DFT results

The (0001) facet of Ti8Ta6Al intermetallic (#148) (11.2 Å thick film) was studied in r2SCAN+SOC, where its electronic density of states near the Fermi level (within about 0.2 eV) equals 1.333 states/eV per atom.

Within DFT-HSE06, La2CoSi (R3m) is found to have an electronic density of states near the Fermi level (within about 0.2 eV) of 0.749 states/eV per atom and a Fermi velocity averaged over the Fermi surface of 3.102 10⁵ m/s.

Sr2Sb2Te (100) (#139) (6.4 Å thick film) was studied in DFT-r2SCAN (remark: doubtful), where its electronic density of states near the Fermi level (within about 0.2 eV) equals 0.486 states/eV per atom.

Within DFT-r2SCAN, ordered Sr0.25Ca0.75Cu (11-20) (#156) (8.3 Å thick film) (remark: doubtful) is found to have an electronic density of states near the Fermi level (within about 0.2 eV) of 0.601 states/eV per atom.

PtAu (Cmmm) was studied in WC, where its electronic density of states near the Fermi level (within about 0.2 eV) equals 0.587 states/eV per atom and its Fermi velocity averaged over the Fermi surface equals 6.793 10⁵ m/s.

Within DFT (LDA), the (0001) facet of Co (cobalt) (#191) (8.8 Å thick film) is found to have an electronic density of states near the Fermi level (within about 0.2 eV) of 1.117 states/eV per atom, a spin polarisation of the electronic states near the Fermi level of -53.76 %, a maximum site-projected spin moment of 1.722 μB, an E_MAE (easy axis > 0) of -0.021 meV/atom, a MAE per unit area of the film (positive for easy axis) of -0.290 mJ/m² and a μ_orb of the most magnetic element of 0.065 μB.

The (001) facet of CeRuSn intermetallic (#12) (4.8 Å thick film) was studied in r2SCAN+SOC (remark: doubtful: the average over energy may be far from the value at the Fermi level itself, and can even change the other way), where its electronic density of states near the Fermi level (within about 0.2 eV) equals 0.949 states/eV per atom.

Within DFT-HSE06, a thin (110)-oriented layer of ScPtSn intermetallic (around 9 Å in thickness) is found to have an electronic density of states near the Fermi level (within about 0.2 eV) of 0.433 states/eV per atom.

Within rev-vdW-DF2, Ta2Pd intermetallic (#69) is found to have an electronic density of states near the Fermi level (within about 0.2 eV) of 0.762 states/eV per atom and a Fermi velocity averaged over the Fermi surface of 4.585 10⁵ m/s.

Within PBEsol+SOC, a thin (001)-oriented layer of ordered Ba0.5Sr0.5 (around 10 Å in thickness) is found to have an electronic density of states near the Fermi level (within about 0.2 eV) of 1.463 states/eV per atom.

A thin (11-20)-oriented layer of yttrium iridium oxide (YIr2O6) (with a thickness of about 10 Å, orientation given in the ordered crystal's own axes) was studied in DFT (LDA) (remark: not the ground state), where its electronic density of states near the Fermi level (within about 0.2 eV) equals 0.454 states/eV per atom and its maximum site-projected spin moment equals 0.000 μB.

Within DFT-HSE06, the (110) surface of Fe2Al (I4/mmm) (10.1 Å film) is found to have an electronic density of states near the Fermi level (within about 0.2 eV) of 0.268 states/eV per atom, a spin polarisation of the electronic states near the Fermi level of -7.60 % and a maximum site-projected spin moment of 3.074 μB.